Calculated properties

According to r2SCAN+U+rVV10, Rb2CuVBr6 [P-3m1] has a plasma frequency of 0.18 eV, a rms Fermi velocity of 0.75 ×10⁵ m/s, a lowest plasma frequency of 0.15 eV, a highest plasma frequency of 0.19 eV and a spin polarisation of current of 99 %.
According to r²SCAN, Ba2Rh4InSb3 [P-4m2] has a plasma frequency of 3.40 eV, a rms Fermi velocity of 3.98 ×10⁵ m/s, a resistivity times mean free path of 18.7 ×10⁻¹⁶ Ω m², a lowest plasma frequency of 2.48 eV, a highest plasma frequency of 3.77 eV and a resistivity times mean free path along best axis of 15.2 ×10⁻¹⁶ Ω m².
At the r2SCAN+U shifted to the HSE06 gap level, PbNiF6 [R-3] shows an onset of direct absorption at 1 per μm of 3.55 eV, a calculated onset above band gap of 0.42 eV, an onset of direct absorption at 10 per μm of 4.16 eV, a direct absorption at 589 nm of 0.00 per μm and an efficiency of an ideal solar cell 0.5 μm thick by direct absorption of 1.3 %.
According to HSE, Zr2CoCuGe2 [P3m1] has a calculated band gap of 0.00 eV.
At the r2SCAN+rVV10 level, C38H34N6 [P-1] shows an energy above hull of 170 meV/atom, a cohesive energy of 5.15 eV/atom and a density of 1.33 g/cm³.
According to r2SCAN + spin-orbit coupling, inverse trirutile Cr2MoO6 has an orbital moments (spins along c, Cr) of -0.027 μB and an orbital moments (spins along a, Cr) of -0.026 μB.
At the r²SCAN level, CaLaZnSn [F-43m] shows a colour CIELAB (L*) of 78, a colour CIELAB (a*) of -4, a colour CIELAB (b*) of -10 and a colour CIELAB (C*) of 11.
At the r²SCAN level, Mg2IrAu [I4/mmm] shows a states at the Fermi level of 0.24 per eV per atom.